1. chalcopyrite AgAlSe2, biaxially strained by -4.5% in the (100) plane, cell otherwise fixed: GGA-PBE (remark: without LO-TO splitting) highest Γ-point phonon frequency 382 cm⁻¹
2. ordered Ge0.2Si0.8C (space group No. 160), biaxially strained by -1.5% in the (0001) plane: GGA-PBE mh* (harmonic average over directions) 0.573 m₀, ΔE vs. the undeformed cell 8.831 meV per atom, mean biaxial stress (tension positive) -8.873 GPa
3. ordered Mg0.4Cd0.6S0.8Te0.2 (space group No. 119): GGA-PBEsol mh* (harmonic average over directions) 0.536 m₀, Hill-averaged shear modulus GH 16.33 GPa, Hill-averaged Young's modulus 44.56 GPa, C11 86.16 GPa, C12 36.59 GPa
4. ordered In0.6Al0.4P0.4Sb0.6 (space group No. 44): GGA-PBE mean atomic volume 29.5 A^3/atom
5. YSi3 (space group Pm-3m), at 10 GPa: GGA-PBEsol (remark: without LO-TO splitting) highest Γ-point phonon frequency 346 cm⁻¹
6. Pb2ZrNbO6 (space group Fm-3m), +1.6% biaxial strain in the (001) plane: GGA-PBEsol mean atomic volume 14.0 A^3/atom
7. InF3 (space group No. 221): PET-MAD-S 1.6 (machine-learned potential) frequency of the lowest Γ-point optical mode (negative values denote imaginary frequencies) 119.1 cm⁻¹
8. Ga2NP (space group No. 156), biaxially strained by +3% in the (0001) plane, cell otherwise fixed: revPBE (remark: doubtful: it includes the strain energy of another functional's geometry) ΔE vs. the undeformed cell 8.546 meV per atom